First-principles data

| Crystal | Method | Remark | Excess energy of the exchange-descent transition state over the terrace-diffusion transition state [eV] |
|---|---|---|---|
| single Rh adatom at a B-type step on Rh(111) with 50% In in the edge row, at every other site | GGA-PBEsol | the same calculation in r2SCAN+rVV10 missed its lab check on barriers; the adatom is metastable, as it's lower once it enters or rearranges the surface; the added element's arrangement is assumed | 0.058 |